Simulation summary

r2SCAN predicts that orthorhombic Ir<sub>2</sub>Rh [Immm] has an interband ε2 (0.5 eV) of 225, an interband ε2 (0.75 eV) of 83, an interband ε2 (1 eV) of 56, an interband ε2 (1.25 eV) of 47, an interband ε2 (1.5 eV) of 43 and an interband ε2 (2 eV) of 38.
r2SCAN predicts that tetragonal Rh₂PrSi₂ [I4/mmm, no. 139] has a mean Bader basin volume (Pr) of 18.9 Å³, a mean Bader basin volume (Rh) of 18.8 Å³ and a mean Bader basin volume (Si) of 14.7 Å³.
r2SCAN predicts that tetragonal GaRu<sub>2</sub>Sc [P4/mmm] has an electrons per atom (filled shells, Sc 3d) of 1.8, a band centre from the Fermi level (filled shells, Sc 3d) of -2.26 eV, an electrons per atom (filled shells, Ru 4d) of 7.5, a band centre from the Fermi level (filled shells, Ru 4d) of -1.90 eV, an electrons per atom (filled shells, Ga 4s) of 1.0 and a band centre from the Fermi level (filled shells, Ga 4s) of -7.06 eV.
r2SCAN+U predicts that monoclinic Fe<sub>2</sub>MoO<sub>9</sub>Sr<sub>3</sub> [C2/m] has a mean electron effective mass of 1.80 electron masses.
r2SCAN gives La2Ir3Ge [R-3m] a states at the Fermi level per eV per atom of its element (La 5d) of 0.54, a states at the Fermi level per eV per atom of its element (La 4f) of 0.093, a states at the Fermi level per eV per atom of its element (Ir 5d) of 0.42, a states at the Fermi level per eV per atom of its element (Ge 4s) of 0.072 and a states at the Fermi level per eV per atom of its element (Ge 4p) of 0.27.
r2SCAN predicts that Ti5MoZn4 [P4/mmm] has an electrons per atom (filled shells, Ti 3d) of 3.1, a band centre from the Fermi level (filled shells, Ti 3d) of -1.49 eV, an electrons per atom (filled shells, Mo 4d) of 5.6, a band centre from the Fermi level (filled shells, Mo 4d) of -1.79 eV, an electrons per atom (filled shells, Zn 3d) of 9.9 and a band centre from the Fermi level (filled shells, Zn 3d) of -7.30 eV.
r2SCAN predicts that tetragonal IrLaNP [P4/nmm] has a plasma frequency of 2.08 eV, a rms Fermi velocity of 3.56 ×10⁵ m/s, a resistivity times mean free path of 42.7 ×10⁻¹⁶ Ω m², a lowest plasma frequency of 1.68 eV, a highest plasma frequency of 2.71 eV and a resistivity times mean free path along best axis of 27.5 ×10⁻¹⁶ Ω m².
r2SCAN gives orthorhombic GaLa<sub>2</sub>Zn<sub>3</sub> [Fmmm] an interband ε2 (3 eV) of 6.6 and an interband ε2 (5 eV) of 8.9.
r2SCAN+rVV10 gives monoclinic NbNiSe<sub>3</sub> [P2<sub>1</sub>/m] a quadrupole coupling size (Nb) of 47.0 MHz and a highest NQR line (Nb) of 7.75 MHz.
r2SCAN predicts that tetragonal BiGa<sub>2</sub>Y<sub>5</sub> [I4/mcm] has a plasma frequency of 2.07 eV, a rms Fermi velocity of 2.53 ×10⁵ m/s, a resistivity times mean free path of 31.3 ×10⁻¹⁶ Ω m², a lowest plasma frequency of 1.88 eV, a highest plasma frequency of 2.41 eV and a resistivity times mean free path along best axis of 23.0 ×10⁻¹⁶ Ω m².
r2SCAN predicts that monoclinic CuP<sub>2</sub> [C2/c] has an interband ε2 (3 eV) of 16 and an interband ε2 (5 eV) of 10.
r2SCAN predicts that the 99Ru Mössbauer spectrum of Cs2U3RuO12 [R-3m] has an isomer shift against Ru metal (Ru) of -0.21 mm/s, a quadrupole coupling (Ru) of 0.65 mm/s, a field gradient Vzz (Ru) of 8.42 ×10²¹ V/m² and a field gradient's asymmetry (Ru) of 0.01.